RbH3S2 (space group Cmc2_1) by r2SCAN+D3 → density 2.13 g/cm³, energy above competing phases 13 meV/atom
AsPTe3 (space group P1) by HSE06+D3 → computed least direct gap 0.64 eV, density 5.88 g/cm³, energy above competing phases 117 meV/atom
YAlO3 (space group Imma) by HSE → computed least direct gap 6.02 eV
TiFe2NiSi3 (space group C2/m) by r²SCAN → largest atomic moment 1.28 μB, magnetisation 0.00 T, size of the spin polarisation at Fermi level 0.0 %, lead of parallel spins over the best other order -48.1 meV per magnetic atom